First-principles data

[PBEsol on HSE06 geometries] 4H-silicon carbide, pair made of interstitial fluorine and beryllium on the silicon site (F_i–Be_Si), 4H polytype, charge 0, spin 1/2, on the hexagonal site of Si, about Cs symmetry, nucleus: Si with 4 C at 1.85 to 1.91 Å, 1.85 Å from the atom with the most spin, mean of 2 alike (remark: the isotropic part lacks core polarization): isotropic hyperfine interaction with the ²⁹Si nucleus = 21.6 MHz, ²⁹Si anisotropic hyperfine parameter b (with A∥ = a + 2b) = 0.30 MHz